With DFT-PBEsol, we obtain for diffusion of the interstitial F along the Σ5 (210)[001] symmetric tilt grain boundary in L12 Al3Sc (remark: not checked against measurements; some host atoms leave their sites in the lowest form) a segregation energy from the same defect in bulk Al3Sc (negative if bound) of -1.12 eV.